Computed values

formula  symmetry  theory  bulk modulus K [GPa]
Cd2NiTeO6  P21/c  r2SCAN+U  166